Nb3Au2 (I4/mmm) | DFT-PBEsol | density of states within about 0.2 eV of the Fermi energy: 0.690 states/eV per atom